DFT results

RbLiAg$_2$Br$_4$ in I222, Au at the Ag position, 1 in 8
functional: PBEsol
computed widest gap near the Fermi level: 1.568 eV
computed gap between filled and empty levels: 1.568 eV

LiSr$_2$RuO$_6$ in Fm$\bar{3}$m, neutral Ru vacancy, 40-atom cell, from the pure elements
functional: PBEsol
formation energy: 12.66 eV

Au$_3$Cu$_2$ in Fmmm
functional: EAM (force field)
elastic constant C44: 60.96 GPa
Poisson's ratio (Hill average): 0.382
longitudinal speed of sound in a polycrystal: 3.378 km/s
transverse speed of sound in a polycrystal: 1.475 km/s
elastic Debye temperature: 201.4 K

ordered Hg$_{0.5}$Mg$_{0.5}$Te in R3m, (11$\bar{2}$0) surface plane, 6.9 Å film
functional: PBEsol
ionization energy: 5.26 eV

ordered Mg$_{0.5}$Cd$_{0.5}$S in P$\bar{4}$m2, neutral Cd vacancy, 32-atom cell, from the pure elements
functional: r²SCAN+rVV10
remark: doubtful: it includes the strain energy of another functional's geometry
formation energy: 4.90 eV

Ni$_2$GaGe$_2$ in Pmmn, (100) surface plane, 8.0 Å film
functional: r2SCAN
work function: 4.69 eV

Sr$_2$ScO$_3$Cl in P4/nmm
functional: MACE-MPA-0 (machine-learned potential)
formation energy: -3.16 eV per atom

InSbSe$_3$, neutral Se vacancy (next to 3 In and 3 Sb) in a sheet, 20-atom cell
functional: PBEsol
height between the outermost atoms: 6.899 Å
mean outward shift of the defect site's first shell of neighbours: -0.063 Å
largest shift of a host atom: 0.570 Å

CrMnSb$_2$O$_8$ in Cmmm
functional: HSE06
remark: not the ground state
largest spin moment on one atom: 3.543 μB

V$_6$MnIn in Pm$\bar{3}$, Zn at the Mn position, 1 in 4
functional: SOGGA11
density of states within about 0.4 eV of the Fermi level: 1.112 states/eV per atom

RuIrO$_4$ in I4$_1$md, (100) surface plane, 9.5 Å film
functional: PBEsol
computed band gap: 0.00 eV

RhPtPd$_2$Ga$_2$ in Pmc2$_1$, (110) surface plane, 3.6 Å film
functional: r2SCAN
mean distance to the nearest neighbour: 2.486 Å
distance between the film's outermost nuclei: 2.519 Å
shortest distance between two atoms: 2.442 Å

Ga2Sn2Bi in P4/mbm
functional: PBEsol
volume: 24.2 Å³ per atom

Cd$_3$HgSe$_2$Te$_2$ in Pm, Sb at the Se position (next to 3 Cd and 1 Hg), 1 in 8
functional: MACE-MPA-0 (machine-learned potential)
substitution energy: 1.26 eV

VMoRu in P4/nmm, (100) surface plane, 4.5 Å film
functional: r2SCAN
remark: doubtful
work function: 3.87 eV

WMo, (111) film, about 7 Å thick, with Ru for the outermost W
functional: PBEsol
mean distance to the nearest neighbour: 2.557 Å
height between the outermost atoms: 5.754 Å
distance from a replaced site to the nearest atom of the rest of the film: 2.441 Å

Sc$_5$Ag$_4$Al in P4/mmm, (110) surface plane, 7.2 Å film
functional: r²SCAN+D3(BJ)
surface energy: 1.57 J/m²

Cd$_2$HgO$_3$ in Imm2, (010) surface plane, 5.4 Å film
functional: HSE06
ionization energy: 6.14 eV

AlGaP$_2$Te$_4$Se$_4$ in P1
functional: vdW-DF3-opt1
remark: doubtful: it relaxed to a cell whose proportions differ from the given one's by over 8%
hole mass (harmonic mean over directions): 0.292 m_e

Mg2Cd4S3Se3 in P3m1, I substituting for Se (next to 4 Cd), 1 in 12
functional: HSE06
computed widest gap near the Fermi level: 1.714 eV
computed gap between filled and empty levels: 0.000 eV

Ba$_4$Mg$_4$As$_3$PO$_2$ in Amm2
functional: HSE06
volume: 23.3 Å³ per atom

Ti$_2$CoGa in P4/mmm, (110) surface plane, 7.8 Å film
functional: LDA
computed band gap: 0.00 eV

V9Mo2 in C2/m, (110) surface, 7.9 Å film
functional: rev-vdW-DF2
remark: doubtful: it includes the strain energy of another functional's geometry
surface energy: 3.05 J/m²

TaCo$_2$B$_4$ in Immm, (001) surface plane, 6.2 Å film
functional: r2SCAN
work function: 5.01 eV